Calculated properties

Formula, Symmetry, Case, Functional, Calculated band gap [eV]
(100)-oriented Zn4Ag surface, "C2/m, monoclinic", 11.8 Å thick film, HSE, 0.0
Na2Tl3Br5, C2/m, -, GGA-PBEsol, 2.4
GaCd2AuO4, "Aem2, orthorhombic", -, r²SCAN, 0.0
(010)-oriented Sn2La5Ge surface, "Pbam, orthorhombic", 6.3 Å thick film, vdW-DF2, 0.0
(110)-oriented NbK3O2S2 surface, "Fmm2, orthorhombic", 17.2 Å thick film, HISS, 4.3
Rh2Pd13, P-1, "(100) surface, 9.0 Å film", HSE, 0.0
ruthenium monosulfide (RuS), "P4/nmm, tetragonal", "isolated sheet, number of layers: 2", HSE06+D3(BJ), 0.0
CuHg2BS4, I-4, "(100) surface, 13.6 Å film", HSE, 1.2
(100)-oriented MoW3 surface, "P4/nmm, tetragonal", 9.4 Å thick film, HSE, 0.0
AuNb5, "P-1, triclinic", -, BEEF-vdW, 0.0
LiScF4, I41/a, -, optPBE-vdW, 6.3
In2AuPd8, "Immm, orthorhombic", -, GGA-PBEsol, 0.0
MoWO6, "Pm, monoclinic", -, HSEsol, 2.7
(100)-oriented NiPt8 surface, "I4/mmm, tetragonal", 8.2 Å thick film, PBEsol+DMFT, 0.0
Y3ZnGa2, -, "(110) film, about 10 Å thick, with In for the outermost Ga", GGA-PBEsol, 0.0
SnFBr, P21/m, "sheet, 2 layers", TPSS, 3.5
(010)-oriented Zn2Cs2STe2 surface, "C2/m, monoclinic", 11.0 Å thick film, GGA-PBEsol, 2.0
(010)-oriented AlPd2Sr surface, "Pmmn, orthorhombic", 3.4 Å thick film, r²SCAN, 0.0
Ga2Cu3Pd4, -, "(10-10) thin film, ~7 Å thick, indexed on the ordered crystal's axes", HSE, 0.0
Ba2Se3, "I4_1md, tetragonal", -, GGA-PBEsol, 0.6
Sn6Au2NiPd, "P2_1/c, monoclinic", -, HSE, 0.0
SbNSe, P21/c, -, CAM-B3LYP, 3.9
MgHgTe2, Pmn21, -, HSE12s, 1.4
Ca2SrO3, "P-3m1, trigonal", -, HSE, 5.0